Within harmonic transition-state theory on optB88-vdW//rev-vdW-DF2, the reaction HMe-amd* → Me-amd* + H* on Ni/Si-terminated NiSi(010) (axes b < a < c) (HMe-amd: N,N'-dimethylacetamidine, Me-amd: N,N'-dimethylacetamidinate) (remark: the same calculation in rev-vdW-DF2 missed its lab check on barriers) is found to have a log10(kf/s⁻¹) at 200 °C of 5.5, a log10(kf/s⁻¹) at 300 °C of 6.9, a log10(kf/s⁻¹) at 400 °C of 8.0, a 300 °C reverse rate constant per site at unit coverages, log10(k/s⁻¹) of 0.9 and a log10 of the reaction probability per gas-surface collision at 300 °C of 0.0.
Within harmonic transition-state theory on rev-vdW-DF2, the reaction Hf(NH)Cl2* → Hf(NH)Cl* + Cl* on Hf/N-terminated HfN(100) (remark: this method missed its lab check on barriers) is found to have a log10(kf/s⁻¹) at 200 °C of 7.5, a log10(kf/s⁻¹) at 300 °C of 8.4, a log10(kf/s⁻¹) at 400 °C of 9.0 and a 300 °C reverse rate constant per site at unit coverages, log10(k/s⁻¹) of 7.6.
the reaction MoCp2Cl2* + H* → MoCp2Cl* + HCl* on Mo(110) was studied in harmonic transition-state theory on r2SCAN+rVV10//rev-vdW-DF2 (remark: the same calculation in rev-vdW-DF2 missed its lab check on barriers; the barrier may be far too high, as the path may not begin at the reactant's lowest pose; the path's real top is probably higher; probably too high; only an estimate, as no saddle converged), where its lg(kf/s⁻¹) at 200 °C, site-normalised, unit coverages equals -19.0, its lg(kf/s⁻¹) at 300 °C, site-normalised, unit coverages equals -13.0 and its lg(kf/s⁻¹) at 400 °C, site-normalised, unit coverages equals -8.7.
Within harmonic transition-state theory on rev-vdW-DF2, breakdown of CCHCCC already adsorbed on Al/Ru-terminated RuAl(110) into CCHCC* and adsorbed C (remark: this method missed its lab check on barriers) is found to have a log10(kf/s⁻¹) at 200 °C of 2.3, a log10(kf/s⁻¹) at 300 °C of 4.2, a log10(kf/s⁻¹) at 400 °C of 5.5 and a 300 °C reverse rate constant per site at unit coverages, log10(k/s⁻¹) of -0.2.